DFT results

## alpha-quartz silicon dioxide [P3₂21, #154], Si-site Pb (Pb_Si), net spin 0 μB at charge 0 and 1 μB at charge -1
DFT-r2SCAN results
remark: such values missed their lab check
relaxation energy (charge 0, from the geometry of charge -1): 1.41 eV
Huang Rhys factor (charge 0, from the geometry of charge -1): 65
effective phonon energy (charge 0, along the 0/-1 configuration coordinate): 17 meV
relaxation energy (charge -1, from the geometry of charge 0): 1.26 eV
Huang Rhys factor (charge -1, from the geometry of charge 0): 50
effective phonon energy (charge -1, along the 0/-1 configuration coordinate): 20 meV

## nickel-doped Hf₀.₅Zr₀.₅O₂ in the polar Pca2_1 phase, Ni on 6.25% of cation sites with compensating V_O on 3.12% of O sites, stress-free, one quasi-random Hf15Zr15Ni2O62 cell, uniform polarization reversal with oxygen crossing the cation planes, through Pbcm
DFT-r2SCAN results
remark: the same calculation in r2SCAN+rVV10 missed its lab check; real films switch at far lower fields
intrinsic coercive field from the path's steepest slope (forward): 26.1 MV/cm
intrinsic coercive field from the path's steepest slope (backward): 16.2 MV/cm

## reaction Ir(cod)(Cp)* + O* → Ir(Cp)* + cyclo[CH(O)CH2CH2CHCHCH2CH2CH]* on Ir(211), cod: 1,5-cyclooctadiene
harmonic transition-state theory on RPBE//rev-vdW-DF2 results
remark: a much lower path may exist; only an estimate, as no saddle converged
log10 of the forward rate constant in s⁻¹ (200 °C, per site at unit coverages): -41.2
log10 of the forward rate constant in s⁻¹ (300 °C, per site at unit coverages): -31.8
log10 of the forward rate constant in s⁻¹ (400 °C, per site at unit coverages): -25.2
log10 of the backward rate constant in s⁻¹ (300 °C, per site at unit coverages): -49.4

## TiO₂:B (rutile, 2 B_Ti + 1 V_O in 16 f.u.), lowest arrangement found, stress-free, space group P1, the ideal rutile cell's axes a ≤ b
DFT (LDA) results
remark: not checked against measurements; the cell is polar, so this may be a frozen ferroelectric's response; undoped rutile TiO2 comes out much too soft; includes local shifts around the defects
ionic polarization from formal charges: 27.1 μC/cm²